DFT results

r2SCAN gives a neutral O monovacancy (v_O) in monoclinic Ni₄VW₃O₁₆ (P2) (oxygen chemical potential at its upper limit) a defect formation enthalpy ΔHf of 0.55 eV.

r2SCAN predicts that the (101) facet of tetragonal AgInGeS₄ (I-4) (remark: may be polar) has a surface formation energy of 0.52 J m-2.

r2SCAN gives hexagonal NaInN (P6₃/mmc) an enthalpy of formation of -0.05 eV atom⁻¹.

HSE06 gives orthorhombic BiAs₃O₆ (P2₁2₁2₁) a calculated smallest direct gap of 3.52 eV.

HSE06 gives tetragonal FeGaAlSe₄ (I-4) a calculated smallest direct gap of 2.77 eV and a calculated energy gap including spin-orbit interaction of 2.63 eV.

r2SCAN predicts that monoclinic Li₂Mg₃Ge₂Se₈ (P2₁/m) has a cell volume per atom of 22.7 Å3/atom.

r2SCAN+rVV10 predicts that tetragonal Mg₂₅SnSe₂₇ (I4mm) has an enthalpy of formation of -1.40 eV atom⁻¹.

HSE06 predicts that orthorhombic Al₂SnO₄ (Ama2) has a calculated smallest direct gap of 4.73 eV and a calculated energy gap including spin-orbit interaction of 4.67 eV.

r2SCAN gives trigonal ZrCu₂As₂ (P-3m1) a cell volume per atom of 17.1 Å3/atom.

HSE06 predicts that NaZn2Ta2F15 (R-3c) has a calculated smallest direct gap of 7.27 eV and a calculated energy gap including spin-orbit interaction of 7.17 eV.

r2SCAN gives triclinic La₂N₃H₃ (P-1) a density ρ of 4.63 g/cm³, a ΔE vs. competing phases of -31 meV/atom and a cohesive energy (E_coh) of 4.64 eV atom⁻¹.

r2SCAN+rVV10 gives the (100) facet of A15 Nb₃Ge a WF of 3.83 eV.

r2SCAN gives tetragonal MgCuGe (P4/nmm) a density ρ of 5.45 g/cm³, a ΔE vs. competing phases of 7 meV/atom, a cohesive energy (E_coh) of 3.35 eV atom⁻¹ and a D(EF) of 0.28 per eV per atom.

r2SCAN+rVV10 gives tetragonal RbTlIn₂Te₄ (P4/mcc) a density ρ of 6.24 g/cm³, a ΔE vs. competing phases of 3 meV/atom and a cohesive energy (E_coh) of 2.99 eV atom⁻¹.

r2SCAN+rVV10 gives monoclinic Li₂CO₃·H₂O (P2₁/c) a cell volume per atom of 8.3 Å3/atom.

PET-MAD, on structures that it relaxed and DFT didn't gives the (001) surface of Pd5HgP (P4/mmm) (remark: on the Pd side of (001), nearest to Pd) an energy barrier for dissociating gaseous H₂O on the surface from a machine learning force field (MLFF), with structures optimised by the same model of 0.76 eV, a MLIP activation barrier Ea for dissociation of adsorbed H₂O at MLIP-optimized geometries of 1.23 eV, an energy of the H₂O dissociation transition state, optimised and evaluated with a machine-learned interatomic potential of 0.76 eV and a dissociative adsorption energy of H₂O with fragments on neighboring sites, relaxed and evaluated with a machine-learned potential of 0.20 eV.

r2SCAN gives hexagonal Pt₆InGa₅ (P6/mmm) a bulk modulus B of 158 GPa.

r2SCAN gives monoclinic LiV₇O₁₆ (P2₁/m) a density ρ of 3.80 g/cm³, a ΔE vs. competing phases of 26 meV/atom, a cohesive energy (E_coh) of 5.88 eV atom⁻¹ and a D(EF) of 0.08 per eV per atom.

r2SCAN+rVV10 predicts that the (100) facet of monoclinic ordered MgSe₀.₅S₁.₅ (P2₁) has a surface formation energy of 0.59 J m-2.

r2SCAN+D4 predicts that the (0001) surface of Ra2N (P-3m1) has a WF of 2.93 eV.

optB86b-vdW gives AgAu7(SeO3)8 (P-1) a cell volume per atom of 15.6 Å3/atom.

r2SCAN gives tetragonal PaGeTe (I4/mmm) a bulk modulus B of 79 GPa.

r2SCAN gives hexagonal KBaScMoO₆ (P6₃mc) a density ρ of 4.75 g/cm³, a ΔE vs. competing phases of 109 meV/atom and a cohesive energy (E_coh) of 5.76 eV atom⁻¹.

a fit to the RPA's screening (on r2SCAN's bands) predicts that Na2HfGeO5 (P21/c) has a range-separation parameter of 1.32 Å⁻¹.

r2SCAN predicts that ScThN2 (R-3m) has an enthalpy of formation of -1.80 eV atom⁻¹.

band alignment in G0W0 (on r2SCAN's bands) gives the (0001) facet of trigonal In₃O₄F (P-3) an E_vac − E_VBM at the G0W0 level of 9.72 eV and a G0W0 electron affinity of the most stable surface of 6.64 eV.

r2SCAN gives rhombohedral ScTiC₂ (R-3m) an enthalpy of formation of -0.63 eV atom⁻¹.

the study of doping limits (r2SCAN, against HSE06's band edges) predicts that monoclinic Ba₂Cu₂(SO₄)Se₂ (C2) has an EF − EV at the p-type doping limit of 0.07 eV and an n-type doping limit below the conduction band minimum of 1.84 eV.

r2SCAN predicts that hexagonal ordered Ta₀.₅Nb₀.₅C (P6₃/mmc) has an enthalpy of formation of -0.67 eV atom⁻¹.

HSE06 gives SrTm2O4 (Cmcm) (remark: 4f levels left out) a calculated bandgap energy of 4.81 eV.

Experiment gives In2Se3 (hexagonal) a density of 5.8 g/cm³ (298 K). Experiment gives In2Se3 (phase not stated) a cohesive energy of 3.05 eV per atom (heats of formation). r2SCAN+rVV10 predicts that rhombohedral In₂Se₃ (R3m) has a density ρ of 5.67 g/cm³, a ΔE vs. competing phases of -27 meV/atom and a cohesive energy (E_coh) of 3.34 eV atom⁻¹.

r2SCAN gives the (100) facet of orthorhombic Zn₂₅Be₂S₂₆ (Imm2) a surface formation energy of 0.51 J m-2.